First-principles data

Ga4NAs2Sb (100) surface (I-42m, #121), t_film = 5.5 Å
functional: PBEsol
specific surface energy: 0.82 J m⁻²

PdAgZn2 (110) surface (Fm-3m, #225), t_film = 4.3 Å
functional: r2SCAN
specific surface energy: 1.05 J m⁻²

PdAuAg4 (100) surface (C2/m, #12), t_film = 17.0 Å
functional: PET-OMat-S (machine-learned potential)
specific surface energy: 0.90 J m⁻²

CaNiSi2 (001) surface (Cmcm, #63), t_film = 3.9 Å
functional: PBEsol
specific surface energy: 1.40 J m⁻²

wurtzite manganese monotelluride (11-20) surface, t_film = 8.9 Å
functional: LDA
remark: not the ground state; doubtful: it includes the strain energy of another functional's geometry
specific surface energy: 0.47 J m⁻²

MgLaSn (100) surface (I4/mmm, #139), t_film = 6.8 Å
functional: PET-OMat-S (machine-learned potential)
specific surface energy: 0.92 J m⁻²

VNbCSn (11-20) surface (P-6m2, #187), t_film = 6.3 Å
functional: r2SCAN
specific surface energy: 2.02 J m⁻²

V3Mo (110) surface (Fm-3m, #225), t_film = 8.5 Å
functional: HSE06
remark: doubtful: it includes the strain energy of another functional's geometry
specific surface energy: 2.72 J m⁻²

LaPb (001) surface (I41/amd, #141), t_film = 22.1 Å
functional: PET-OMat-S (machine-learned potential)
specific surface energy: 0.47 J m⁻²

Cd5Se4Te (I-4), (100) surface, 9.7 Å film
functional: PET-OMat-S (machine-learned potential)
specific surface energy: 0.48 J m⁻²

Ba5Sr2Au2 (11-20) surface (P-3m1, #164), t_film = 4.5 Å
functional: r²SCAN+D3(BJ)-ATM+SOC
remark: doubtful: it includes the strain energy of another functional's geometry
specific surface energy: 0.46 J m⁻²

Ti4CSb2 (001) surface (I4/mmm, #139), t_film = 21.0 Å
functional: PBEsol
specific surface energy: 0.80 J m⁻²

AgSn4Se5 (110) surface (I4/m, #87), t_film = 13.0 Å
functional: HSE06
remark: doubtful: it includes the strain energy of another functional's geometry
specific surface energy: 0.23 J m⁻²

Hf4VN4 (I4/m), (110) surface, 4.9 Å film
functional: r2SCAN
specific surface energy: 2.89 J m⁻²

Ga2AlP2Sb (010) surface (Cm, #8), t_film = 8.0 Å
functional: MACE-MPA-0+D3(BJ) (machine-learned potential)
specific surface energy: 0.84 J m⁻²

ScRhPtSn (100) surface (I-4m2, #119), t_film = 8.4 Å
functional: PBEsol
specific surface energy: 1.58 J m⁻²

BaZrPd2Sb2 (11-20) surface (P-3m1, #164), t_film = 9.1 Å
functional: r2SCAN
specific surface energy: 0.85 J m⁻²

TaV2N (001) surface (C2/m, #12), t_film = 5.6 Å
functional: MACE-MPA-0 (machine-learned potential)
specific surface energy: 2.71 J m⁻²

titanium(II) telluride (TiTe) (Pnma, #62), (110) facet, t_film = 9.7 Å
functional: HISS+SOC
remark: doubtful: it includes the strain energy of another functional's geometry
specific surface energy: 1.04 J m⁻²

HfTi2N2 (010) surface (Immm, #71), t_film = 6.1 Å
functional: HSE12s+SOC
remark: doubtful: it includes the strain energy of another functional's geometry
specific surface energy: 2.02 J m⁻²

SrLaIr2Ge4 (Amm2), (010) surface, 8.8 Å film
functional: HSE06
remark: doubtful: it includes the strain energy of another functional's geometry
specific surface energy: 1.19 J m⁻²

WNi3Zn2 (P4/mmm), (101) surface, 7.7 Å film
functional: r2SCAN
specific surface energy: 2.39 J m⁻²

Ti4Nb4Rh (110) surface (I4/mmm, #139), t_film = 13.6 Å
functional: SG4
remark: doubtful: it includes the strain energy of another functional's geometry
specific surface energy: 2.37 J m⁻²

Mo3GeSi5 (010) surface (Imm2, #44), t_film = 9.6 Å
functional: HSE06
remark: doubtful: it includes the strain energy of another functional's geometry
specific surface energy: 3.13 J m⁻²

InSnBi (I4mm), (100) surface, 3.6 Å film
functional: HSEsol
remark: doubtful: it includes the strain energy of another functional's geometry
specific surface energy: 0.44 J m⁻²

NiCu4Al5 (101) surface (P4/mmm, #123), t_film = 5.8 Å
functional: HSE06
remark: doubtful: it includes the strain energy of another functional's geometry
specific surface energy: 1.51 J m⁻²

MgLaPt4Al2 (11-20) surface (R-3m, #166), t_film = 8.6 Å
functional: PBEsol
specific surface energy: 1.45 J m⁻²

Mn2Pd3Au6 (001) surface (C2/m, #12), t_film = 9.8 Å
functional: PBEsol+SOC
specific surface energy: 1.73 J m⁻²

Ti2Al (10-10) surface (P63/mmc, #194), t_film = 11.7 Å
functional: HSE06
remark: doubtful: it includes the strain energy of another functional's geometry
specific surface energy: 2.42 J m⁻²

AgInSeTe (11-20) surface (R3m, #160), t_film = 4.4 Å
functional: r2SCAN
specific surface energy: 0.15 J m⁻²

CaCo2SiP (I4mm), (100) surface, 7.6 Å film
functional: PBEsol
specific surface energy: 1.87 J m⁻²

lithium chloride (LiCl) (P63/mmc, #194), (10-10) facet, t_film = 12.3 Å
functional: r2SCAN
specific surface energy: 0.33 J m⁻²